Simulation summary

| Formula | Space group | Method | Result |
|---|---|---|---|
| CaLa3Mn2TiNbO12 | P21 | r2SCAN+U | density 5.83 g/cc; signed distance to the hull of all other phases (positive above) 0 meV per atom |
| La3AuO6 | P21/c | HSE | computed smallest direct gap 3.82 eV; computed fundamental gap including spin–orbit effects 3.63 eV |